Calculations on orthorhombic Ca₇ZrIrZn [Cmcm, orthorhombic] with r2SCAN yield a net moment of 0.05 μB/atom.
With r2SCAN, we obtain for orthorhombic scandium oxide [Pna2₁, orthorhombic] a calculated band gap of 4.74 eV. In the lab, Sc2O3 (cubic, Ia-3) shows a band gap of 6.0 eV.
With r2SCAN+U, we obtain for monoclinic Li₂CrF₄ [C2/m, monoclinic] a volume of 11.2 Å³/atom.
Calculations on Bi4As3Se [Pm] with r2SCAN+rVV10 yield a density of 8.54 g/cm³, an energy above competing phases of 57 meV/atom, a cohesive energy of 2.81 eV/atom and a states at Fermi level of 0.36 per eV per atom.
With r2SCAN, we obtain for orthorhombic ordered In₀.₅Al₀.₅F₂ [Imma, orthorhombic] an energy of formation of -3.19 eV/atom.
Calculations on triclinic NiH₁₀As₄O₁₆ [P1̄, triclinic] with r2SCAN+U+rVV10 yield a volume of 10.1 Å³/atom.
With r2SCAN, we obtain for tetragonal Mo₉Si₇ [I4̄2m, tetragonal] a volume of 14.0 Å³/atom.
Calculations on cubic Hf₄CN₃ [Pm3̄m, cubic] with r2SCAN yield a volume of 11.8 Å³/atom.
With r2SCAN, we obtain for cubic Pb₄NiS₄ [P4̄3m, cubic] a volume of 24.7 Å³/atom.
With r2SCAN+U, we obtain for orthorhombic CuZnVO₄ [Imma, orthorhombic] a bulk modulus of 173 GPa.
Calculations on triclinic SbNOF₆ [P1̄, triclinic] with HSE06 yield a calculated band gap of 5.16 eV.
With PBEsol, we obtain for a trigonal HfNb₃C₄(011̄3) slab [P3̄m1, trigonal] a surface energy of 2.62 J/m2.
With r2SCAN, we obtain for a monoclinic ordered Sr₂AgHg₀.₅Cd₁.₅V₃O₁₂(011) slab [C2/c, monoclinic] a surface energy of 0.83 J/m2.
Calculations on cubic Mn₃VS₄ [Pm3̄m, cubic] with r2SCAN+rVV10 yield a volume of 16.7 Å³/atom.
Calculations on monoclinic Ga₅Al₁₀Sb₈As₇ [C2, monoclinic] with r2SCAN+rVV10 with the gap of HSE06, with independent particles yield a highest principal long-wave refractive index of 3.19 and an energy of the single oscillator that stands for its dispersion of 4.1 eV.
Calculations on tetragonal TlBiO₂ [I4̄, tetragonal] with r2SCAN with the gap of HSE06, with independent particles yield a film's extinction coefficient k at 248 nm of 1.42 and a film's refractive index n at 248 nm of 2.60.
Calculations on cubic vanadium monoxide [Pm3̄m, cubic] with r2SCAN yield a density of 5.62 g/cm³, a cohesive energy of 5.95 eV/atom and a states at Fermi level of 0.488 per eV per atom. In the lab, VO (Fm-3m) shows a cohesive energy of 1195 kJ/mol (heats of formation). In the lab, VO (rock-salt, Fm-3m) shows a density of 5.758 g/cm³ (287 K).
With r2SCAN+rVV10, we obtain for a monoclinic Ag₂HgSiTe₂Se₂(100) slab [C2, monoclinic] a surface energy of 0.33 J/m2.
Calculations on zinc silicate-II (temperature: 300) with r2SCAN yield a lattice thermal conductivity along c at 300 K by the Boltzmann equation in r2SCAN of 11.00 W/(m K) and a ratio of the lattice thermal conductivity to the linear expansion at 300 K in r2SCAN of 4.61 MW/m.
Calculations on rhombohedral BeGaBO₄ [R3, rhombohedral] with r2SCAN yield a shear modulus of 96 GPa and a Young's modulus of 248 GPa.
Calculations on tetragonal Be₃Hf₂O₇ [P4̄2₁m, tetragonal] with r2SCAN yield an energy of formation of -3.27 eV/atom.
With perturbation theory (r2SCAN), we obtain for orthorhombic digallium pentatelluride [Cmc2₁, orthorhombic] an electronic permittivity, as AMSET was given it of 13.0.
With HSE06, we obtain for tetragonal ZnMnSe₂ [I4̄2d, tetragonal] a largest atomic moment of 4.40 μB, a magnetisation of 0.00 T and a lead of parallel spins over the best other order of -48 meV per magnetic atom.
With r2SCAN+rVV10, we obtain for Mo8BS16Br3 [R3] a shear modulus of 23 GPa and a Young's modulus of 59 GPa.